Simulation summary

Formula & Symmetry & System & Functional & Remark & Result \\
\hline
NaP$_{2}$SbSe$_{6}$ & #5 & - & DFT (LDA) & - & directional harmonic mean hole mass ⟨1/m$_{h}$*⟩⁻¹ 0.979 m_0 \\
ordered Ga$_{0.4}$Al$_{0.6}$P$_{0.6}$As$_{0.4}$ & #8 & - & DFT (LDA) & - & directional harmonic mean hole mass ⟨1/m$_{h}$*⟩⁻¹ 0.241 m_0 \\
ordered W$_{0.75}$Mo$_{0.25}$S$_{1.75}$Te$_{0.25}$ & - & sheet, -1.2% biaxial strain in its plane & DFT (r2SCAN) & - & directional harmonic mean hole mass ⟨1/m$_{h}$*⟩⁻¹ 0.490 m_0; elastic strain energy 4.997 meV per atom; average in-plane stress (tensile positive) -2.179 N/m \\
BeLu$_{2}$P$_{2}$S & #187 & - & revTPSS & - & directional harmonic mean hole mass ⟨1/m$_{h}$*⟩⁻¹ 0.386 m_0 \\
ordered CuGa$_{0.5}$Al$_{0.5}$O$_{2}$ & #164 & -1% biaxial strain in the (0001) plane & DFT (PBEsol) & doubtful & directional harmonic mean hole mass ⟨1/m$_{h}$*⟩⁻¹ 4.133 m_0 \\
ordered InGa$_{0.5}$Al$_{0.5}$O$_{3}$ & #8 & - & MS2 & - & directional harmonic mean hole mass ⟨1/m$_{h}$*⟩⁻¹ 2.052 m_0 \\
BiSbSe$_{4}$ & #63 & - & DFT (r2SCAN) & - & directional harmonic mean hole mass ⟨1/m$_{h}$*⟩⁻¹ 0.883 m_0 \\
ZrPCl & P-4m2 & at 2 GPa & DFT (PBEsol) & - & directional harmonic mean hole mass ⟨1/m$_{h}$*⟩⁻¹ 0.826 m_0 \\
ordered SrTi$_{0.5}$Zr$_{0.5}$O$_{3}$ & #123 & - & SCAN & doubtful & directional harmonic mean hole mass ⟨1/m$_{h}$*⟩⁻¹ 1.291 m_0 \\
ordered Ba$_{0.5}$Ca$_{0.5}$HfO$_{3}$ & #99 & - & SCAN & doubtful & directional harmonic mean hole mass ⟨1/m$_{h}$*⟩⁻¹ 1.732 m_0 \\
B2 CsAu & - & - & DFT (PBEsol) & - & directional harmonic mean hole mass ⟨1/m$_{h}$*⟩⁻¹ 0.138 m_0 \\
YScTa$_{2}$O$_{8}$ & #3 & - & DFT (PBEsol) & doubtful & directional harmonic mean hole mass ⟨1/m$_{h}$*⟩⁻¹ 2.694 m_0 \\
HgCd$_{2}$S$_{2}$Se & #44 & on the lattice of HgZn2S2Se & DFT (PBEsol) & - & directional harmonic mean hole mass ⟨1/m$_{h}$*⟩⁻¹ 0.150 m_0 \\
ordered YSc$_{0.5}$In$_{0.5}$N$_{2}$ & #10 & -2.4% biaxial strain in the (001) plane, other dimensions held & DFT (PBE) & - & directional harmonic mean hole mass ⟨1/m$_{h}$*⟩⁻¹ 0.441 m_0 \\
SnGeO$_{3}$ & #12 & +1.5% biaxial strain in the (001) plane & vdW-DF-cx & - & directional harmonic mean hole mass ⟨1/m$_{h}$*⟩⁻¹ 0.511 m_0 \\
Zr3Si3N8 & R3 & -4.5% biaxial strain in the (0001) plane, other dimensions held & DFT (LDA) & - & directional harmonic mean hole mass ⟨1/m$_{h}$*⟩⁻¹ 1.468 m_0 \\